Sc3MgAg2 (space group P4/mmm) by r2SCAN meta-GGA → density 4.928 g/cm³, average nearest-neighbor distance ⟨dNN⟩ 2.970 Å, a 3.436 Å, c 10.70 Å, first-shell ⟨d⟩ at the Sc site 3.137 Å